Relaxed structures from a DFT study of V on Al's site at the threading screw (c-type) dislocation in AlN (P63mc)

They can include metastable forms and reference structures, such as a clean host or a free molecule. Learned potentials proposed many of the starting structures, and made any amorphous part.

The defect in the dipole's cell (Al335N336V, charge -1, net moment 3 μB), relaxed in r2SCAN:
672
Lattice="17.0646 -18.8737 2.4891 20.2065 18.8737 -2.4891 0 0 9.9566" pbc="T T T"
N 26.643 11.686 -1.417
N 17.378 11.667 -1.327
N 15.842 14.322 -1.311
N 20.458 11.691 -1.204
N 23.551 11.695 -1.235
N 18.907 14.403 -1.097
Al 14.232 9.883 -1.019
N 22.003 14.403 -1.047
Al 26.67 9.881 -0.875
Al 15.804 7.218 -0.822
Al 25.119 7.188 -0.752
Al 17.353 9.88 -0.763
Al 15.795 12.539 -0.822
N 20.444 17.109 -0.793
Al 20.454 9.886 -0.653
Al 23.561 9.887 -0.691
Al 25.116 12.579 -0.674
Al 17.354 4.5 -0.556
Al 18.905 7.186 -0.647
Al 22.013 7.186 -0.624
Al 18.896 12.585 -0.621
Al 22.005 12.584 -0.573
Al 20.462 4.492 -0.469
Al 23.582 4.486 -0.53
Al 17.329 15.276 -0.514
Al 20.444 15.279 -0.388
Al 18.913 1.806 -0.233
Al 22.031 1.801 -0.229
N 4.91 4.506 -0.105
N 31.208 1.869 0.035
Al 1.791 0.885 0.091
Al 4.89 0.883 0.093
Al 35.946 0.882 0.135
N 7.978 4.612 0.099
Al 14.127 -0.923 0.201
N 9.332 2.071 0.174
N 32.839 4.529 0.212
Al 26.59 -0.928 0.268
Al 7.935 0.928 0.253
Al 32.767 0.918 0.263
N 9.598 7.203 0.405
Al 15.775 -3.579 0.496
Al 25.09 -3.593 0.524
Al 6.449 3.596 0.484
N 11.157 9.889 0.548
N 11.069 -4.497 0.603
N 11.158 4.499 0.591
N 29.781 -4.524 0.68
Al 29.687 -1.437 0.675
Al 11.063 1.499 0.674
N 29.714 4.512 0.672
Al 12.67 -3.526 0.826
Al 7.978 6.348 0.81
N 12.71 7.199 0.763
Al 26.607 -6.343 0.897
Al 31.316 3.539 0.901
Al 9.446 3.769 0.885
N 28.187 7.198 0.874
N 14.259 9.893 0.882
Al 28.086 -3.756 0.955
N 12.874 1.957 1.041
N 26.632 9.881 1.024
N 7.977 -4.484 1.058
N 31.49 -1.954 1.063
N 14.284 4.549 1.099
N 26.614 4.493 1.101
N 15.819 7.205 1.079
N 25.082 7.191 1.144
N 17.363 9.895 1.136
N 15.807 12.595 1.073
Al 11.133 -6.283 1.181
N 9.559 -1.737 1.225
N 28.19 1.747 1.209
Al 11.118 6.301 1.17
N 20.451 9.894 1.248
N 23.541 9.897 1.209
N 25.09 12.598 1.228
Al 9.573 -8.989 1.318
Al 29.742 -6.304 1.276
N 4.898 -4.474 1.348
N 17.35 4.469 1.344
Al 29.779 6.281 1.277
N 18.904 7.179 1.253
N 21.996 7.183 1.278
Al 12.674 8.995 1.321
N 18.905 12.606 1.279
N 21.996 12.603 1.327
N 20.447 4.469 1.432
N 23.545 4.474 1.373
N 17.349 15.314 1.379
Al 9.564 -3.619 1.515
N 6.425 -1.774 1.531
Al 28.206 3.606 1.534
Al 28.222 8.981 1.464
Al 14.223 11.688 1.478
N 20.446 15.304 1.511
Al 8.015 -6.3 1.552
Al 31.324 -3.656 1.613
N 34.391 -1.746 1.634
N 15.775 1.745 1.58
N 25.078 1.771 1.553
Al 12.706 3.678 1.56
Al 14.238 6.341 1.577
Al 26.663 6.293 1.628
Al 15.788 9.003 1.623
N 3.344 -1.768 1.671
N 18.887 1.765 1.668
N 21.995 1.765 1.673
Al 25.105 8.982 1.715
Al 26.651 11.652 1.665
Al 15.764 14.388 1.738
Al 17.338 6.293 1.813
Al 18.895 8.986 1.8
Al 22.002 8.987 1.833
Al 17.338 11.687 1.75
Al 23.552 11.683 1.842
Al 6.465 -3.609 1.918
Al 15.777 3.604 1.915
Al 25.118 3.603 1.947
Al 20.45 6.288 1.91
Al 23.558 6.289 1.854
Al 20.444 11.686 1.872
N 17.31 -0.932 1.992
N 20.433 -0.927 1.979
N 23.537 -0.935 2.01
N 1.79 0.926 1.992
N 4.895 0.931 1.999
N 35.941 0.934 2.032
Al 18.876 14.387 1.979
Al 21.994 14.38 2.029
Al 3.351 -3.6 2.078
N 14.102 -0.977 2.121
N 26.584 -0.949 2.136
N 7.941 0.941 2.118
Al 18.892 3.597 2.073
Al 22.005 3.596 2.083
Al 7.876 -0.885 2.228
Al 32.74 -0.945 2.245
Al 10.668 -0.717 2.206
Al 29.367 0.796 2.175
Al 14.143 0.944 2.188
Al 26.562 0.887 2.227
N 32.745 0.974 2.187
N 18.864 -14.376 2.334
N 18.878 -3.612 2.26
N 21.993 -3.615 2.277
Al 4.885 -0.911 2.339
Al 17.325 0.908 2.336
Al 23.548 0.907 2.348
Al 20.426 17.073 2.278
N 15.743 -14.37 2.426
N 20.434 -6.296 2.441
N 15.758 -3.617 2.391
N 25.105 -3.624 2.429
Al 1.787 -0.908 2.378
N 29.581 -0.926 2.412
Al 35.937 -0.907 2.375
Al 20.444 0.907 2.365
N 10.97 0.999 2.435
N 6.469 3.621 2.39
N 17.315 -11.686 2.516
N 20.425 -11.679 2.487
N 18.876 -8.989 2.522
N 17.323 -6.298 2.494
N 23.549 -6.303 2.539
N 23.522 -11.647 2.608
N 15.769 -8.997 2.634
N 21.982 -8.979 2.556
N 14.204 -11.667 2.694
N 25.102 -8.995 2.739
N 14.212 -6.335 2.693
N 12.641 -3.679 2.731
Al 15.75 -1.768 2.73
Al 18.88 -1.781 2.665
Al 21.991 -1.782 2.679
Al 3.342 1.781 2.677
N 9.55 3.695 2.744
N 8.023 6.325 2.71
N 26.654 -6.319 2.797
N 28.19 -3.667 2.821
Al 25.083 -1.782 2.796
Al 6.427 1.785 2.778
Al 34.373 1.765 2.787
N 31.293 3.701 2.803
Al 17.309 -15.296 2.877
Al 20.414 -15.296 2.858
N 12.644 -8.985 2.887
Al 20.437 -4.477 2.914
Al 14.203 -15.295 3.043
Al 18.873 -12.598 3.035
N 11.078 -11.669 2.994
Al 17.335 -4.478 2.968
Al 23.542 -4.481 3.001
Al 9.489 1.85 3.05
Al 4.902 4.485 2.97
Al 15.77 -12.596 3.136
Al 21.968 -12.587 3.083
Al 17.334 -9.898 3.146
Al 20.428 -9.887 3.11
Al 18.886 -7.184 3.073
Al 21.981 -7.176 3.101
N 11.086 -6.297 3.082
Al 28.176 -1.808 3.093
N 11.159 6.275 3.071
Al 23.516 -9.869 3.227
N 9.534 -8.983 3.217
Al 15.794 -7.203 3.196
N 29.781 -6.28 3.176
Al 14.247 -4.536 3.178
Al 7.973 4.522 3.23
N 29.735 6.309 3.178
N 12.71 8.968 3.221
Al 14.231 -9.887 3.327
Al 25.077 -7.193 3.283
Al 26.617 -4.505 3.291
Al 12.73 -1.956 3.317
Al 32.888 4.541 3.259
Al 12.671 -12.579 3.379
N 9.423 -3.722 3.384
Al 31.362 1.975 3.394
N 28.061 3.738 3.414
N 28.191 8.996 3.364
N 14.268 11.666 3.375
Al 26.635 -9.877 3.478
Al 12.681 -7.199 3.479
N 7.956 -6.327 3.453
N 31.31 -3.514 3.521
N 12.673 3.523 3.458
N 14.252 6.27 3.472
N 26.606 6.337 3.53
Al 9.565 7.192 3.475
N 15.811 8.972 3.522
Al 11.122 -9.893 3.623
Al 28.19 -7.185 3.589
N 25.08 8.999 3.615
Al 11.125 9.888 3.627
N 17.373 11.67 3.646
N 26.634 11.674 3.566
N 15.848 14.358 3.623
Al 11.102 -4.51 3.669
Al 11.074 4.495 3.688
Al 29.741 4.503 3.736
N 17.352 6.265 3.712
N 18.909 8.971 3.7
N 21.998 8.984 3.734
N 23.547 11.701 3.743
Al 9.567 -7.207 3.838
Al 29.716 -4.482 3.764
N 6.425 -3.575 3.828
N 10.963 -1.374 3.801
N 29.611 1.428 3.8
N 15.791 3.561 3.806
N 20.448 6.27 3.81
N 23.536 6.278 3.757
N 20.456 11.691 3.774
N 25.073 3.576 3.858
Al 12.664 7.188 3.852
Al 28.216 7.202 3.943
N 18.909 14.399 3.881
N 22.006 14.406 3.931
N 3.335 -3.571 3.977
N 18.891 3.57 3.971
N 21.986 3.569 3.983
Al 14.229 9.88 3.961
N 7.899 -0.869 4.074
N 14.135 0.866 4.103
N 26.558 0.862 4.082
Al 26.662 9.877 4.107
Al 15.797 12.562 4.138
Al 7.965 -4.594 4.174
Al 9.285 -2.054 4.209
N 4.874 -0.877 4.239
N 32.776 -0.853 4.167
N 17.317 0.875 4.229
N 23.528 0.872 4.247
Al 27.947 2.058 4.229
Al 14.203 4.486 4.152
Al 26.613 4.589 4.224
Al 15.78 7.188 4.155
Al 25.093 7.217 4.228
Al 17.344 9.877 4.211
N 20.458 17.109 4.18
N 1.784 -0.878 4.277
N 35.942 -0.871 4.269
N 20.435 0.877 4.264
Al 12.476 1.768 4.264
Al 18.891 7.184 4.329
Al 20.448 9.886 4.324
Al 23.552 9.897 4.287
Al 25.115 12.583 4.304
Al 4.895 -4.502 4.426
Al 31.168 -1.785 4.417
Al 17.322 4.49 4.419
Al 21.999 7.191 4.355
Al 18.895 12.581 4.357
Al 22.003 12.587 4.406
Al 20.442 4.492 4.509
Al 23.547 4.497 4.452
Al 17.339 15.274 4.463
N 15.815 -1.824 4.625
N 18.905 -1.811 4.564
N 22.023 -1.812 4.58
N 3.371 1.809 4.578
Al 15.719 1.801 4.6
Al 20.449 15.279 4.588
Al 6.425 -1.809 4.667
N 25.172 -1.814 4.698
Al 34.343 -1.793 4.665
N 6.51 1.807 4.679
Al 18.875 1.804 4.738
Al 25.088 1.801 4.681
N 34.431 1.829 4.685
N 17.309 -15.26 4.777
N 20.422 -15.262 4.759
N 20.453 -4.498 4.815
Al 3.335 -1.807 4.755
Al 21.993 1.802 4.755
N 14.191 -15.254 4.94
N 18.877 -12.578 4.935
N 17.34 -4.505 4.868
N 23.579 -4.5 4.905
N 9.691 1.854 4.907
N 4.934 4.497 4.873
N 15.761 -12.573 5.036
N 21.986 -12.571 4.984
N 17.332 -9.895 5.047
N 20.439 -9.883 5.012
N 18.89 -7.193 4.974
N 22.002 -7.186 5.002
N 28.413 -1.83 4.989
N 23.546 -9.875 5.126
N 15.793 -7.223 5.095
N 14.272 -4.611 5.074
N 12.918 -2.071 5.149
Al 17.36 -0.884 5.064
Al 20.461 -0.886 5.056
Al 23.584 -0.884 5.091
Al 1.807 0.885 5.07
Al 4.925 0.88 5.082
Al 35.976 0.886 5.107
N 8.054 4.512 5.121
Al 17.296 -17.092 5.181
N 14.213 -9.871 5.226
N 25.118 -7.2 5.18
N 26.704 -4.51 5.183
Al 14.315 -0.928 5.227
Al 26.782 -0.911 5.208
Al 8.121 0.922 5.183
N 31.527 2.075 5.229
N 32.897 4.616 5.156
N 12.654 -12.529 5.272
Al 18.901 -3.578 5.339
Al 32.923 0.933 5.3
Al 18.867 -14.396 5.411
N 26.669 -9.891 5.377
N 12.652 -7.199 5.381
Al 22.008 -3.578 5.355
N 9.61 7.189 5.373
Al 15.763 -14.397 5.505
N 11.092 -9.88 5.524
N 28.238 -7.207 5.487
Al 20.443 -6.275 5.52
Al 15.801 -3.595 5.457
Al 25.119 -3.575 5.52
Al 6.473 3.578 5.478
N 11.158 9.875 5.526
Al 17.33 -11.698 5.594
Al 20.425 -11.688 5.565
Al 18.886 -8.986 5.599
Al 21.98 -8.974 5.637
Al 17.347 -6.285 5.568
Al 23.547 -6.276 5.62
N 11.091 -4.496 5.568
N 11.179 4.496 5.582
N 29.722 4.521 5.638
Al 23.513 -11.67 5.695
Al 15.798 -9.001 5.714
N 9.539 -7.194 5.739
N 29.823 -4.519 5.657
Al 11.187 -1.499 5.651
Al 29.808 1.403 5.726
N 12.706 7.184 5.749
Al 14.234 -11.672 5.768
Al 25.085 -8.984 5.817
Al 14.272 -6.346 5.786
Al 9.577 3.526 5.806
Al 8.017 6.292 5.781
N 28.184 7.217 5.845
Al 26.65 -6.287 5.867
Al 12.804 -3.768 5.86
Al 28.233 -3.531 5.882
Al 31.417 3.755 5.946
N 14.263 9.873 5.86
Al 12.679 -8.993 5.965
N 9.375 -1.956 6.021
N 27.988 1.962 6.038
N 14.271 4.482 6.035
N 26.642 9.905 6.006
N 15.845 12.539 6.039
Al 11.122 -11.679 6.079
Al 11.131 -6.299 6.146
N 7.965 -4.547 6.078
N 26.608 4.557 6.128
N 15.814 7.182 6.051
N 25.078 7.214 6.129
N 17.371 9.87 6.11
N 12.689 1.737 6.2
Al 11.115 6.28 6.16
Al 29.774 6.303 6.243
N 18.907 7.173 6.23
N 20.456 9.89 6.226
N 23.543 9.906 6.188
N 25.102 12.61 6.203
Al 9.574 -8.991 6.294
Al 29.742 -6.289 6.262
N 4.898 -4.467 6.326
N 31.407 -1.825 6.298
N 17.35 4.472 6.322
N 21.998 7.184 6.257
Al 12.676 8.982 6.299
N 18.917 12.593 6.259
N 22.005 12.604 6.306
N 20.451 4.469 6.41
N 23.545 4.473 6.352
Al 28.227 8.998 6.443
Al 14.239 11.666 6.445
N 17.378 15.295 6.372
Al 9.543 -3.677 6.539
N 15.823 1.773 6.504
Al 12.684 3.618 6.491
Al 14.233 6.297 6.531
N 20.466 15.303 6.487
Al 8.01 -6.339 6.554
Al 31.331 -3.656 6.586
N 34.439 -1.765 6.565
N 6.474 -1.745 6.563
N 25.109 1.747 6.577
N 18.904 1.767 6.64
Al 28.193 3.668 6.588
Al 26.659 6.339 6.63
Al 15.79 8.984 6.596
Al 26.675 11.687 6.644
N 3.36 -1.764 6.656
N 22.007 1.764 6.656
Al 25.11 9.003 6.698
Al 17.36 11.654 6.729
Al 15.835 14.292 6.744
Al 17.341 6.291 6.791
Al 23.561 6.291 6.834
Al 18.903 8.976 6.779
Al 22.007 8.987 6.812
Al 23.564 11.691 6.821
Al 6.471 -3.604 6.897
V 29.854 -0.792 6.897
Al 15.784 3.607 6.893
Al 25.123 3.6 6.926
Al 20.454 6.286 6.889
Al 20.456 11.682 6.851
N 17.355 -0.931 6.969
N 20.459 -0.927 6.957
N 23.576 -0.938 6.987
N 1.813 0.927 6.971
N 4.938 0.932 6.977
N 35.975 0.935 7.011
Al 18.898 3.598 7.048
Al 18.905 14.375 6.958
Al 22.012 14.381 7.008
N 17.319 -17.06 7.081
Al 3.356 -3.597 7.059
N 26.758 -0.983 7.11
N 14.309 -0.941 7.092
N 8.146 0.977 7.103
Al 22.011 3.594 7.065
N 18.894 -3.613 7.24
Al 8.106 -0.945 7.17
Al 32.919 -0.895 7.246
Al 11.577 0.72 7.18
Al 14.37 0.885 7.202
Al 26.74 0.938 7.194
N 32.908 0.945 7.16
N 18.877 -14.376 7.312
N 22.007 -3.617 7.254
Al 4.923 -0.908 7.321
Al 17.363 0.91 7.31
Al 20.46 0.907 7.343
Al 23.575 0.905 7.332
Al 20.463 17.069 7.261
N 15.761 -14.363 7.405
N 20.442 -6.299 7.42
N 15.781 -3.62 7.364
N 25.125 -3.626 7.414
N 11.281 -0.996 7.409
Al 1.803 -0.908 7.357
Al 35.965 -0.908 7.353
N 6.49 3.617 7.374
N 17.324 -11.682 7.495
N 20.436 -11.684 7.467
N 18.882 -8.99 7.5
N 21.992 -8.988 7.536
N 17.333 -6.3 7.47
N 23.556 -6.304 7.52
N 23.546 -11.68 7.592
N 15.778 -8.988 7.614
Al 18.907 -1.782 7.646
N 29.778 1.066 7.613
N 14.223 -11.64 7.668
N 25.106 -9.006 7.714
N 14.228 -6.322 7.687
N 12.699 -3.694 7.72
Al 22.015 -1.784 7.654
Al 25.141 -1.769 7.738
Al 3.367 1.781 7.652
Al 6.498 1.767 7.713
N 9.607 3.678 7.712
N 8.035 6.333 7.673
Al 20.429 -15.297 7.835
N 26.662 -6.344 7.758
N 28.239 -3.709 7.778
Al 15.822 -1.785 7.751
Al 34.425 1.78 7.803
N 31.333 3.694 7.807
Al 17.322 -15.294 7.856
N 12.649 -8.975 7.865
Al 17.349 -4.483 7.944
Al 20.448 -4.479 7.893
Al 14.218 -15.279 8.009
Al 18.88 -12.598 8.014
N 11.088 -11.654 7.982
N 11.09 -6.272 8.047
Al 23.552 -4.479 7.983
Al 12.76 -1.849 8.025
Al 4.913 4.477 7.952
Al 15.779 -12.588 8.112
Al 21.979 -12.597 8.064
Al 17.339 -9.896 8.126
Al 20.433 -9.891 8.089
Al 18.892 -7.186 8.051
Al 21.988 -7.182 8.079
Al 31.337 1.825 8.12
N 11.162 6.295 8.062
N 29.739 6.293 8.143
Al 23.527 -9.89 8.203
N 9.539 -8.963 8.195
Al 15.804 -7.197 8.183
N 29.785 -6.317 8.163
Al 14.276 -4.52 8.206
Al 26.635 -4.538 8.229
Al 8.001 4.534 8.159
N 12.713 8.978 8.199
Al 14.24 -9.87 8.308
Al 25.082 -7.204 8.253
Al 28.183 -1.964 8.332
Al 9.517 1.955 8.297
Al 32.907 4.518 8.278
N 28.195 8.986 8.343
N 14.269 11.663 8.346
Al 12.703 -12.531 8.367
N 7.996 -6.268 8.45
N 9.575 -3.521 8.438
N 12.825 3.721 8.361
N 14.292 6.324 8.432
Al 26.636 -9.893 8.454
Al 12.685 -7.187 8.452
N 31.433 -3.735 8.454
N 28.215 3.542 8.48
N 26.646 6.282 8.524
Al 9.566 7.194 8.459
N 15.823 8.989 8.497
Al 11.125 -9.877 8.604
Al 28.189 -7.201 8.571
Al 11.146 4.508 8.648
N 25.094 8.985 8.595
Al 11.123 9.881 8.605
Al 11.174 -4.493 8.666
Al 29.769 -4.523 8.739
Al 29.809 4.496 8.734
N 17.366 6.274 8.694
N 23.551 6.269 8.733
N 18.916 8.971 8.68
N 22.004 8.98 8.713
Al 9.584 -7.186 8.829
N 6.457 -3.56 8.789
N 29.908 -1.269 8.775
N 11.284 1.374 8.778
N 15.823 3.574 8.803
N 25.105 3.559 8.816
N 20.459 6.269 8.789
Al 12.681 7.202 8.818
N 18.913 3.57 8.948
Al 28.232 7.188 8.933
N 3.357 -3.57 8.958
N 14.348 0.868 9.049
N 22.009 3.569 8.963
Al 8.045 -4.486 9.132
N 8.114 -0.865 9.086
N 32.978 -0.857 9.102
N 26.754 0.849 9.1
Al 31.547 -2.001 9.185
Al 9.772 -1.769 9.247
N 4.931 -0.875 9.214
N 17.374 0.876 9.21
N 20.464 0.877 9.242
N 23.58 0.871 9.226
Al 28.501 1.707 9.163
Al 12.963 2.053 9.186
Al 26.696 4.48 9.175
Al 14.284 4.591 9.151
N 1.814 -0.879 9.256
N 35.994 -0.876 9.253
Al 4.927 -4.491 9.402
N 18.875 -1.809 9.547
Al 6.53 -1.801 9.583
N 21.99 -1.814 9.553
N 25.079 -1.832 9.634
N 3.346 1.811 9.551
N 6.435 1.824 9.609
Al 15.823 1.807 9.64
Al 25.195 1.791 9.604
N 20.434 -15.262 9.735
Al 3.374 -1.804 9.726
N 15.737 -1.808 9.652
Al 34.43 -1.803 9.689
N 34.372 1.816 9.705
N 17.32 -15.259 9.756
N 17.314 -4.497 9.847
N 20.436 -4.498 9.793
N 14.208 -15.251 9.912
N 18.878 -12.576 9.914
N 23.549 -4.511 9.882
N 12.556 -1.855 9.882
N 15.764 -12.568 10.013
N 21.988 -12.578 9.964
N 17.324 -9.885 10.026
N 20.434 -9.884 9.99
N 18.878 -7.19 9.953
N 21.99 -7.191 9.979
Al 20.44 -0.885 10.035
N 23.538 -9.884 10.1
N 15.768 -7.194 10.08
N 26.616 -4.619 10.126
N 14.194 -4.513 10.097
Al 17.322 -0.881 10.053
Al 23.54 -0.886 10.061
Al 17.318 -17.091 10.162
N 14.209 -9.869 10.207
N 25.09 -7.233 10.153
N 27.978 -2.091 10.153
N 12.663 -12.543 10.265
Al 18.883 -3.577 10.317
Al 21.99 -3.579 10.333
Al 18.875 -14.395 10.39
N 26.665 -9.894 10.356
N 12.638 -7.191 10.351
Al 15.771 -14.391 10.48
Al 20.426 -11.69 10.543
N 11.092 -9.879 10.502
N 28.223 -7.217 10.473
Al 20.433 -6.276 10.498
Al 17.329 -11.692 10.572
Al 18.881 -8.983 10.578
Al 21.976 -8.978 10.612
Al 17.334 -6.277 10.551
Al 23.533 -6.285 10.594
Al 23.516 -11.675 10.665
Al 15.787 -8.985 10.694
N 9.542 -7.188 10.726
Al 14.238 -11.671 10.753
Al 25.073 -9.002 10.795
Al 14.231 -6.293 10.758
Al 12.677 -8.983 10.943
Al 11.124 -11.682 11.052
N 17.297 -17.062 12.063
